With PET-OMAD-S (machine-learned potential), we obtain for monoclinic HgZnSiSe2S2 (C2) (1/1 SL) a volume of 22.6 Å³ per atom.
With optB88-vdW, we obtain for monoclinic TiW2VC2 (Pm) a volume of 12.2 Å³ per atom.